Q: What does vdW-DF2 give for AlScN2 [P3m1]?
A: The harmonic average of the effective mass of holes over crystal directions is 0.480 m_0.

Q: What does LDA give for tetragonal O6 Pb2 Sn1 Ti1 [P4mm] (remark: doubtful: it includes the strain energy of another functional's geometry)?
A: The energy per atom referenced to the P21/c structure is -4.84 meV/atom.

Task: estimate the SevenNet-0 (machine-learned potential) result for orthorhombic C1 Re2 Si1 Y1 [Cmcm] ((001) plane strained biaxially by -1%).
Answer: atomic volume 15.6 A^3/atom

Task: estimate the GFN1-xTB (tight binding) result for trigonal C1 Ge2 Si3 [P3m1] ((0001) plane strained biaxially by -3%).
Answer: atomic volume 18.1 A^3/atom